Computed values

Within RPBE on rescaled r²SCAN geometries, the V_Ru–B complex in RuO₂ (P4₂/mnm) (B in 3-fold O coordination) (remark: not checked against measurements; run without spin, though r2SCAN would give the crystal moments) is found to have an Eb of interstitial B to the vacancy (no ZPE, Eb > 0 for attraction) of 2.26 eV and a zero-point-corrected vacancy binding energy E_bind of interstitial B (ZPE from r2SCAN, positive when binding is favorable) of 2.25 eV.
B trapped at a vacancy in V (Im-3m) (B next to 14 V) was studied in r²SCAN+rVV10 on rescaled r²SCAN geometries (remark: not checked against measurements; run without spin, though r2SCAN would give the crystal moments), where its Eb of interstitial B to the vacancy (no ZPE, Eb > 0 for attraction) equals 2.45 eV and its zero-point-corrected vacancy binding energy E_bind of interstitial B (ZPE from r2SCAN, positive when binding is favorable) equals 2.51 eV.
Within r²SCAN+rVV10 on rescaled r²SCAN geometries, the V_C–B complex in VC (Fm3̄m) (B in 6-fold V coordination) (remark: not checked against measurements; run without spin, though r2SCAN would give the crystal moments) is found to have an Eb of interstitial B to the vacancy (no ZPE, Eb > 0 for attraction) of 1.11 eV and a zero-point-corrected vacancy binding energy E_bind of interstitial B (ZPE from r2SCAN, positive when binding is favorable) of 1.12 eV.